DFT results

r2SCAN+U gives monoclinic nickel(II) arsenate (Ni<sub>3</sub>(AsO<sub>4</sub>)<sub>2</sub>) in P2<sub>1</sub>/c, #14 a heat of formation of -1.4 eV atom⁻¹. As measured, Ni3(AsO4)2 (phase not stated) has a formation enthalpy of -1849.3 kJ/mol, or -1.4744 eV/atom (298.15 K).
an optimally tuned hybrid (PBE-based, with a spin-orbit correction) predicts that triclinic AuSeO<sub>3</sub> in P-1, #2 has a min. direct gap minus E<sub>g</sub> (optimally tuned hybrid DFT) of 0.19 eV.
r2SCAN meta-GGA predicts that tetragonal AgHg<sub>2</sub>InS<sub>4</sub> in I-42m, #121 has a shear modulus of 15 GPa and an elastic modulus of 40 GPa.
r2SCAN meta-GGA gives tetragonal CaCu<sub>4</sub>P<sub>2</sub> in P4<sub>2</sub>/mnm, #136 a net magnetic moment μ of 0.0 μB/atom.
r2SCAN meta-GGA gives cubic PaNi<sub>4</sub>Pt in F-43m, #216 a bulk modulus B<sub>0</sub> of 210 GPa.
r2SCAN+rVV10 gives rocksalt rubidium bromide a density of 3.42 g/cc, an E<sub>hull</sub> (compound itself excluded from the hull) of -312 meV per atom and a cohesive energy of the solid of 3.14 eV atom⁻¹. As measured, RbBr (Fm-3m) has a density of 3.35 g/cm³ (face-centred cubic) and a cohesive energy of 584 kJ/mol (heats of formation).
r2SCAN meta-GGA gives KPrSiSe4 in P21 a density of 4.21 g/cc and an E<sub>hull</sub> (compound itself excluded from the hull) of -43 meV per atom. In experiments on KPrSiSe4 (phase not stated), the density is 4.357 g/cm³ (single crystal, monoclinic, calculated from X-ray cell).
r2SCAN meta-GGA predicts that tetragonal LiPd<sub>7</sub>As<sub>2</sub> in I4/mmm, #139 has a bulk modulus B<sub>0</sub> of 138 GPa.
r2SCAN meta-GGA gives a tetragonal Zr<sub>3</sub>Ag<sub>4</sub>(107) slab in I4/mmm, #139 an E<sub>vac</sub> − E<sub>F</sub> of 4.0 eV.
r2SCAN meta-GGA gives orthorhombic HoNiGe in Pnma, #62 a density of 9.49 g/cc, an E<sub>hull</sub> (compound itself excluded from the hull) of -42 meV per atom and a DOS at E<sub>F</sub> of 0.53 per eV per atom.
r2SCAN meta-GGA predicts that CaP in P-62m has a density of 2.45 g/cc, an E<sub>hull</sub> (compound itself excluded from the hull) of -35 meV per atom and a cohesive energy of the solid of 4.03 eV atom⁻¹.
r2SCAN meta-GGA predicts that Zn3BeS4 in R3m has a bulk modulus B<sub>0</sub> of 82 GPa.